DFT results

r2SCAN on HSE06 geometries gives Be on B's site next to Be on B's site in h-BN (space group P63/mmc) (at the measured lattice, charge -1, spin 1/2, about C2 symmetry, nucleus: Be with 3 N at 1.55 to 1.58 Å, part of the defect, 1.58 Å from the atom with the most spin, mean of 2 alike) an isotropic ⁹Be hyperfine coupling a of 4.74 MHz, an axial ⁹Be hyperfine coupling b (A∥ = a + 2b) of -2.01 MHz, a quadrupole coupling eQVzz/h of ⁹Be of 2.24 MHz and a net spin on the atom (in its Voronoi cell) of 0.015 electrons.
HSE06 predicts that the F–Be complex (F_O–Be_Ga) in beta-Ga2O3 (charge +1, spin 1/2, on the Ga site with 4 O at a mean 1.84 Å and the O site with 3 Ga at a mean 1.91 Å, about C1 symmetry, nucleus: Be with 3 O at 1.59 to 1.74 Å and 1 F at 1.71 Å, part of the defect, 1.74 Å from the atom with the most spin) has an isotropic ⁹Be hyperfine coupling a of 2.62 MHz, an axial ⁹Be hyperfine coupling b (A∥ = a + 2b) of -1.20 MHz, a quadrupole coupling eQVzz/h of ⁹Be of -0.95 MHz, a field-gradient asymmetry η of 0.86, a net spin on the atom (in its Voronoi cell) of -0.006 electrons and a net s spin on the atom (in its PAW sphere) of -0.002 electrons.
HSE06 predicts that the Si–Be complex (Si_Al–Be_Al) in 2H-AlN (charge +1, spin 1/2, about Cs symmetry, nucleus: Be with 3 N at 1.70 to 1.78 Å, part of the defect, 2.59 Å from the atom with the most spin) has an isotropic ⁹Be hyperfine coupling a of 1.60 MHz, an axial ⁹Be hyperfine coupling b (A∥ = a + 2b) of -0.63 MHz, a quadrupole coupling eQVzz/h of ⁹Be of 2.03 MHz, a field-gradient asymmetry η of 0.28, a net spin on the atom (in its Voronoi cell) of 0.010 electrons and a net s spin on the atom (in its PAW sphere) of -0.001 electrons.
r2SCAN on HSE06 geometries gives a substitutional vanadium impurity at the Si site paired with a substitutional Be impurity at the Si site in 4H-SiC (4H polytype, charge 0, spin 1/2, on the hexagonal site of Si and the quasi-cubic site of Si, about C1 symmetry, nucleus: Be with 3 C at 1.81 to 1.89 Å, part of the defect, 2.26 Å from the atom with the most spin) an isotropic ⁹Be hyperfine coupling a of 4.78 MHz, an axial ⁹Be hyperfine coupling b (A∥ = a + 2b) of -1.47 MHz, a quadrupole coupling eQVzz/h of ⁹Be of 1.42 MHz and a net spin on the atom (in its Voronoi cell) of 0.054 electrons.
DD-PBE0 on HSE06 geometries predicts that the Be–B complex (Be_C–B_C) in cubic diamond (C) (charge 0, spin 1/2, about Cs symmetry, nucleus: Be with 3 C at 1.60 to 1.68 Å and 1 B at 2.03 Å, part of the defect, 1.68 Å from the atom with the most spin) (remark: probably depends on the cell's size) has an isotropic ⁹Be hyperfine coupling a of 2.39 MHz, an axial ⁹Be hyperfine coupling b (A∥ = a + 2b) of -3.28 MHz, a quadrupole coupling eQVzz/h of ⁹Be of 2.84 MHz and a net spin on the atom (in its Voronoi cell) of 0.084 electrons.